Calculated properties

Co2Al5 [P63/mmc], Cu substituting for Al (next to 6 Al and 6 Co), 1 in 20 by r2SCAN meta-GGA → D(E) averaged from about 0.4 eV below to about 0.4 eV above EF 0.370 states/eV per atom
Pt₅PdCu₆ [P2/m] by r²SCAN+D3(BJ)-ATM → D(E) averaged from about 0.4 eV below to about 0.4 eV above EF 0.959 states/eV per atom
B2 CoFe [Pm3̄m], substitutional arsenic impurity at the cobalt site (As_Co), 1 in 16 by BEEF-vdW → D(E) averaged from about 0.4 eV below to about 0.4 eV above EF 0.843 states/eV per atom, DOS spin polarization near EF -61.32 %, net spin magnetisation per cell 67.22 μB, maximum atom-resolved spin moment 2.687 μB
Hf12ZrAl3 [P4/mmm] by r2SCAN meta-GGA → D(E) averaged from about 0.4 eV below to about 0.4 eV above EF 0.938 states/eV per atom
TiVNi₂Si₃Ge [C2/m] by N12 → D(E) averaged from about 0.4 eV below to about 0.4 eV above EF 0.625 states/eV per atom
Pd₃AuBi₆Sb₂ [R3̄], substitutional zinc impurity at the gold site (Zn_Au), 1 in 4 by r2SCAN meta-GGA → D(E) averaged from about 0.4 eV below to about 0.4 eV above EF 0.429 states/eV per atom
Hf₆O [P3̄1m] by MS-PBEl → D(E) averaged from about 0.4 eV below to about 0.4 eV above EF 0.623 states/eV per atom
Fe₂Co₃Ga [C2/m] by r2SCAN meta-GGA → D(E) averaged from about 0.4 eV below to about 0.4 eV above EF 0.547 states/eV per atom, DOS spin polarization near EF -48.79 %, maximum atom-resolved spin moment 2.909 μB